Calculated properties

compound & method & remark & 0 K thermochemical threshold energy [eV] \\
\hline
the gas-phase dissociative electron attachment e⁻ + IrCp(CO)(OH2) → IrCp(OH2)⁻ (as loosely held pieces) + CO & ωB97M-V//ωB97X-D3(BJ) & not checked against measurements & 2.05 \\